Calculated properties

[HSE06+SOC] In0.5Al0.5As/In0.25Ga0.75As0.25Sb0.75 on InP(001): electron barrier from In0.5Al0.5As into In0.25Ga0.75As0.25Sb0.75 = -0.00926 eV, hole barrier from In0.5Al0.5As into In0.25Ga0.75As0.25Sb0.75 = -1.02 eV, calculated bandgap of In0.5Al0.5As = 1.43 eV, calculated bandgap of In0.25Ga0.75As0.25Sb0.75 = 0.403 eV
[r2SCAN+rVV10 with HSE06 band edges] CaWO4(001) [I4_1/a]/CaO2(001) [I4/mmm] junction: hole barrier from CaWO4 into CaO2 = -2.25 eV, electron barrier from CaO2 into CaWO4 = -1.77 eV
[r2SCAN+rVV10] BaF2(110) [Fm-3m] deposited on SiB3(100) [Imma], lattice match 2: work of separation (WoS) = 1.26 J/m², shortest interatomic distance across the interface = 1.45 Å, interface dipole = -3.49 eV
[DFT-r2SCAN] Ti3P (No. 62): net magnetization = 0.0 μ_B/atom
[r2SCAN+rVV10 with HSE06 band edges] AlGaN2(010) [Pmc2_1] [wurtzite (10-10)] with a MgAu(100) [Pm-3m] overlayer (remark: this method failed a lab check: a barrier's change between two metals on one substrate): Schottky barrier height for electrons = 1.82 eV, Schottky barrier height for holes = 2.57 eV
[r2SCAN+rVV10] Bi2MoO6(120) [Pca2_1] deposited on Ca2GeO4(100) [Pnma]: work of separation (WoS) = 0.918 J/m², shortest interatomic distance across the interface = 2.13 Å, interface dipole = 2.22 eV
[r2SCAN+rVV10 with HSE06 band edges] RuAs2(010) [Pnnm]/AgInS2(103) [I-42d] junction: hole barrier from RuAs2 into AgInS2 = -0.296 eV, electron barrier from AgInS2 into RuAs2 = -0.751 eV
[r2SCAN+rVV10 with HSE06 band edges] Fm-3m Li2O(111) on R-3c Al2O3(0001): hole barrier from Li2O into Al2O3 = 1.24 eV, electron barrier from Al2O3 into Li2O = -0.292 eV
[r2SCAN+rVV10] Fm-3m LaS(100) on Pm-3m LaB6(111): work of separation (WoS) = 1.17 J/m², shortest interatomic distance across the interface = 2.68 Å, contact potential across the interface = -1.94 eV
[DFT-r2SCAN] rocksalt protactinium nitride, (111) face: surface energy per unit area = 2.2 J/m²
[r2SCAN+rVV10] Fm-3m ZrN(100) on P63/mmc V2AlC(0001): work of separation (WoS) = 2.80 J/m², shortest interatomic distance across the interface = 2.07 Å, contact potential across the interface = -2.68 eV
[DFT-r2SCAN] Th4Cr2Co2Si6CSe2 (No. 139) (remark: the magnetic order is undecided): net magnetization = 0.2 μ_B/atom